DFT results

Sc3GeSe2 [Immm], +1.5% uniaxial strain along [100] by MACE-MPA-0 (machine-learned potential) → lowest Γ-point phonon frequency excluding acoustic modes (imaginary reported as negative) 94.79 cm^-1
YV2Al4 [I4/mmm] by PBEsol → lowest Γ-point phonon frequency excluding acoustic modes (imaginary reported as negative) 141.5 cm^-1, phonon-limited in-plane resistivity ρ_ab at 300 K 30.61 micro-ohm cm, phonon resistivity ρ_ph parallel to c at T = 300 K 27.40 micro-ohm cm, λ_ep 0.305, electronic mean free path ℓ at 300 K 6.231 nm
niobium metal (Nb) [Fddd], 9 GPa by PET-MAD-S 1.6 (machine-learned potential) → lowest Γ-point phonon frequency excluding acoustic modes (imaginary reported as negative) 23.36 cm^-1
Mg4SSe3 [Pm-3m], [110] axis strained uniaxially by +1.6% by r2SCAN → lowest Γ-point phonon frequency excluding acoustic modes (imaginary reported as negative) 71.49 cm^-1
Mg2CdO3 [P-3m1], 2 GPa by PBEsol → lowest Γ-point phonon frequency excluding acoustic modes (imaginary reported as negative) 128.5 cm^-1, κ_l,avg (300 K) 10.16 W/(m·K), κ_lat ⊥ c at 300 K 11.28 W/(m·K), mean κ_lat of the monoisotopic crystal at T = 300 K 10.48 W/(m·K)
RbSrSb [P4/nmm] by PBEsol → lowest Γ-point phonon frequency excluding acoustic modes (imaginary reported as negative) 30.23 cm^-1
Ba5In [P4/mmm] by HSE12 → lowest Γ-point phonon frequency excluding acoustic modes (imaginary reported as negative) 21.53 cm^-1
BaLuIn2 [P4/mmm] by PET-OMAD-S (machine-learned potential) → lowest Γ-point phonon frequency excluding acoustic modes (imaginary reported as negative) 65.20 cm^-1
InGa4P2As3 [R3m], biaxially strained by +1.2% in the (0001) plane by MACE-MPA-0 (machine-learned potential) → lowest Γ-point phonon frequency excluding acoustic modes (imaginary reported as negative) 39.98 cm^-1
Ba2Nb2O7 [C2/m] by PET-OMAD-S (machine-learned potential) → lowest Γ-point phonon frequency excluding acoustic modes (imaginary reported as negative) 58.94 cm^-1
zinc blende boron monophosphide, shear strain of +3% between the [110] and [001] directions by SevenNet-0 (machine-learned potential) → lowest Γ-point phonon frequency excluding acoustic modes (imaginary reported as negative) 570.3 cm^-1
tungsten monosulfide (WS) [I41md], using the NbS cell parameters by PBEsol → lowest Γ-point phonon frequency excluding acoustic modes (imaginary reported as negative) -26.81 cm^-1
V4C [I41/amd] by PET-OMat-S (machine-learned potential) → lowest Γ-point phonon frequency excluding acoustic modes (imaginary reported as negative) 91.69 cm^-1
BeCdSeTe [Pmm2], +1.5% biaxial strain in the (100) plane, other dimensions held by optPBE-vdW → lowest Γ-point phonon frequency excluding acoustic modes (imaginary reported as negative) 63.53 cm^-1
Rh5Ni [P4/mmm] by r2SCAN → lowest Γ-point phonon frequency excluding acoustic modes (imaginary reported as negative) 98.40 cm^-1
NbMoCo6 [P4/mmm] by PBEsol → lowest Γ-point phonon frequency excluding acoustic modes (imaginary reported as negative) 148.1 cm^-1
Cu2AgZn [P4/mmm], using the Pd2AgZn cell parameters by r2SCAN → lowest Γ-point phonon frequency excluding acoustic modes (imaginary reported as negative) 84.12 cm^-1
HfFe5 [F-43m], [110] axis strained uniaxially by +2.4% by PET-OMat-S (machine-learned potential) → lowest Γ-point phonon frequency excluding acoustic modes (imaginary reported as negative) 133.8 cm^-1
VNiGa [I4mm] by MACE-MPA-0 (machine-learned potential) → lowest Γ-point phonon frequency excluding acoustic modes (imaginary reported as negative) 157.2 cm^-1
BaPdSiGe2 [I4mm] by PBEsol → lowest Γ-point phonon frequency excluding acoustic modes (imaginary reported as negative) 110.5 cm^-1
TaPd6Al [P4/mmm] by PBEsol → lowest Γ-point phonon frequency excluding acoustic modes (imaginary reported as negative) 108.1 cm^-1, phonon-limited in-plane resistivity ρ_ab at 300 K 15.74 micro-ohm cm, phonon resistivity ρ_ph parallel to c at T = 300 K 15.82 micro-ohm cm, λ_ep 0.067, electronic mean free path ℓ at 300 K 36.40 nm
Pb3Bi2Se6 [R-3m] by rVV10 → lowest Γ-point phonon frequency excluding acoustic modes (imaginary reported as negative) 22.09 cm^-1
Zr2CuAs4 [P-4m2], biaxially strained by -0.75% in the (001) plane by PBEsol → lowest Γ-point phonon frequency excluding acoustic modes (imaginary reported as negative) 81.87 cm^-1
open-framework elemental silicon (Si24), [010] axis strained uniaxially by -1.6% by SevenNet-l3i5 (machine-learned potential) → lowest Γ-point phonon frequency excluding acoustic modes (imaginary reported as negative) 56.39 cm^-1